DFT results

formula & space group & functional & result \\
\hline
Sr₅O(AsO₄)₃ & P6₃/m, hexagonal & r2SCAN meta-GGA & pressure derivative of the band gap -21.7 meV/GPa; calculated derivative of the band gap with respect to ln V 1.59 eV; calculated logarithmic volume derivative of the minimum direct bandgap 1.59 eV; logarithmic derivative of the magnetic moment with respect to volume 0.05; inverse volume compressibility 73.3 GPa \\
SrMgRhGe₂ & I4̄m2, tetragonal & r2SCAN meta-GGA & average volume of strontium atoms by Bader partitioning 18.5 Å³; average volume of magnesium atoms by Bader partitioning 6.0 Å³; average volume of rhodium atoms by Bader partitioning 24.8 Å³; average volume of germanium atoms by Bader partitioning 26.2 Å³ \\
YScRuO6 & P-31c & r2SCAN meta-GGA & logarithmic derivative of the magnetic moment with respect to volume 0.06; inverse volume compressibility 146 GPa \\
C16H16ClNO3S & P21 & r²SCAN+rVV10 & average volume of carbon atoms by Bader partitioning 8.9 Å³; average volume of hydrogen atoms by Bader partitioning 6.6 Å³; average volume of oxygen atoms by Bader partitioning 16.9 Å³; average volume of nitrogen atoms by Bader partitioning 10.5 Å³; average volume of sulfur atoms by Bader partitioning 26.6 Å³; average volume of chlorine atoms by Bader partitioning 30.7 Å³ \\
SiSeBr & P2/m, monoclinic & r²SCAN+rVV10 & enthalpy of formation -0.60 eV atom⁻¹ \\
Ca₃EuZr₄O₁₂ & Pm, monoclinic & r2SCAN meta-GGA & net magnetization 0.35 Bohr magnetons per atom \\
Ca₂Ni₃PtAs₄ & P4̄m2, tetragonal & r2SCAN meta-GGA & bare intraband plasma frequency ħω_p 3.81 eV; minimum Drude plasma frequency over polarization directions 3.46 eV; lowest plasmon energy ħω_pl 17.24 eV; −ε1/ε2 at 633 nm 0.61; absorptance averaged over the solar spectrum in the opaque limit 41 %; VLT (10 nm film) 45 % \\
Y₂Ni₄AlGe₃ & P4̄m2, tetragonal & r2SCAN meta-GGA & interband contribution to ε2 at 0.5 eV 77; interband contribution to ε2 at 0.75 eV 40; interband contribution to ε2 at 1 eV 24; interband contribution to ε2 at 1.25 eV 16; interband contribution to ε2 at 1.5 eV 12; interband contribution to ε2 at 2 eV 12 \\
HfTiN & P3m1, trigonal & r2SCAN meta-GGA & interband contribution to ε2 at 3 eV 12; interband contribution to ε2 at 5 eV 7.0 \\
La2Mo2O7 & I41/a & r²SCAN+U shifted to the HSE06 gap & real part of the refractive index at 589 nm with the electric field perpendicular to c 2.28; n (E ∥ c, λ = 589 nm) 2.39 \\
RbNaAs2O6 & C2/c & r2SCAN meta-GGA & conduction-band density-of-states effective mass 0.55 m₀; conduction-band effective DOS at 300 K 1e+19 cm^-3; energy separation to the next conduction band 1.07 eV; effective mass (holes) 16 m₀; density-of-states mass md* for holes 11 m₀; NV (300 K) 8.6e+20 cm^-3 \\
RbBiSiS₄ & P2₁/c, monoclinic & r²SCAN+rVV10 & average volume of rubidium atoms by Bader partitioning 28.2 Å³; average volume of bismuth atoms by Bader partitioning 21.7 Å³; average volume of silicon atoms by Bader partitioning 5.5 Å³; average volume of sulfur atoms by Bader partitioning 31.9 Å³ \\
Pb₂Mn(HF₂)F₈ & P1̄, triclinic & r²SCAN+U & nearest-neighbour H–F distance 1.13 Å; nearest-neighbour Mn–F distance 1.80 Å; nearest-neighbour Pb–F distance 2.34 Å \\
CdFeCl4 & I-4 & HSE06 hybrid DFT & maximum magnitude of the atomic-sphere moment μ(Fe) 3.51 μB \\
LaPtGa3 & I-4m2 & r2SCAN meta-GGA & occupation n_4s per Ga atom 1.0; occupied Ga 4s band center relative to the Fermi level -6.97 eV; occupation n_4p per Ga atom 2.1; occupied Ga 4p band center relative to the Fermi level -3.31 eV \\
Sr₂ScAu₄Ga₃ & P4̄m2, tetragonal & r2SCAN meta-GGA & density of states at the Fermi level with spin-orbit coupling 0.46 per eV per atom \\
CoInGa₂O₆ & C2/c, monoclinic & r²SCAN+U & nearest-neighbour Ga–O distance 1.84 Å; nearest-neighbour Co–O distance 1.90 Å; nearest-neighbour In–O distance 2.13 Å \\
ordered BaFe₂As₀.₅P₁.₅ & Amm2, orthorhombic & r2SCAN meta-GGA & occupation n_4p per As atom 4.4; occupied As 4p band center relative to the Fermi level -3.37 eV; occupation n_3p per P atom 4.3; occupied P 3p band center relative to the Fermi level -3.61 eV \\
CrRh₆Zn₅ & Cmmm, orthorhombic & r2SCAN meta-GGA & modulus of rigidity 84.2 GPa; tensile modulus 221 GPa; transverse contraction ratio 0.31; mass density 10.4 g/cm3; inverse volume compressibility 198 GPa; AU 0.78 \\
Sc₈Ag₂Al & C2/m, monoclinic & r2SCAN meta-GGA & enthalpy of formation -0.14 eV atom⁻¹ \\
LiSr₂NH₂ & Pnma, orthorhombic & r²SCAN + spin-orbit coupling & spin-orbit-induced spin splitting in the valence band 0.00 meV; α (VB spin splitting) 0.00 eV Å; conduction-band spin splitting Δc 0.00 meV; conduction-band spin-splitting constant α 0.00 eV Å \\
SrBi₄Fe₄TiO₁₅ & Cm, monoclinic & r²SCAN+U & energy above hull (E_hull) 23 meV per atom; mass density 7.04 g/cm3; SOC-corrected formation energy -1.826 eV atom⁻¹ \\
ScMg₃Au₁₂ & P4/mmm, tetragonal & r2SCAN meta-GGA & Sc 3d projected DOS at the Fermi level (states/eV per Sc atom) 0.92; Au 5d projected DOS at the Fermi level (states/eV per Au atom) 0.097 \\
C₅H₆NO₇V₃ & P2₁, monoclinic & r²SCAN+rVV10 & elastic stiffness constant C11 44.5 GPa; elastic stiffness constant C12 29.5 GPa; elastic stiffness constant C13 19.8 GPa; elastic stiffness constant C22 73.3 GPa; elastic stiffness constant C23 16.8 GPa; elastic stiffness constant C33 31.9 GPa \\
CsTlZn2Cl8 & R-3 & r²SCAN+rVV10 & enthalpy of formation -1.43 eV atom⁻¹ \\
K2NiF4-type Sr₂RuO₄ & - & r2SCAN meta-GGA & average volume of strontium atoms by Bader partitioning 16.3 Å³; average volume of ruthenium atoms by Bader partitioning 10.2 Å³; average volume of oxygen atoms by Bader partitioning 13.3 Å³ \\
Tm₆FeSb₂ & P6̄2m, hexagonal & r²SCAN+rVV10 & local magnetic moment on Fe excluding 4f moments 2.45 μB \\
LaRhAl₃ & I4mm, tetragonal & r2SCAN meta-GGA & La 5d projected DOS at the Fermi level (states/eV per La atom) 0.86; La 4f projected DOS at the Fermi level (states/eV per La atom) 0.090; Rh 4d projected DOS at the Fermi level (states/eV per Rh atom) 0.54; Al 3p projected DOS at the Fermi level (states/eV per Al atom) 0.41 \\
Lu(BH₄)₃ & Fm3̄c, cubic & HSE06 hybrid DFT & calculated direct gap Eg^dir 6.03 eV; calculated band gap with SOC 5.95 eV \\
Ni6Ga2N & P4/mmm & r2SCAN meta-GGA & real part of the relative permittivity at 633 nm -0.89; optical dielectric constant (imaginary part, 633 nm) 14 \\
Mg3Zr2NbN6 & C2/m & r2SCAN meta-GGA & Nb quadrupolar coupling magnitude 23.8 MHz; position of the highest-frequency peak in the niobium NQR spectrum 3.94 MHz \\
Ta₂MoCo & Fm3̄m, cubic & r2SCAN meta-GGA & Ta 5d projected DOS at the Fermi level (states/eV per Ta atom) 0.56; Mo 4d projected DOS at the Fermi level (states/eV per Mo atom) 0.40; Co 3d projected DOS at the Fermi level (states/eV per Co atom) 0.29 \\